[revTPSS] Ag₂Ga₂SeS₃ (space group No. 5) (remark: doubtful: it includes the strain energy of another functional's geometry): energy of mixing from AgGaS2 and AgGaSe2 in the I-42d structure = 2.436 meV/atom